PtCoFe2B4 in Pm was studied in PBEsol, where its mean distance from the Pt site to its 7 nearest neighbours equals 2.263 Å.
Within PBEsol, PtIrTi2Si4 in Pm is found to have a mean distance from the Pt site to its 7 nearest neighbours of 2.602 Å.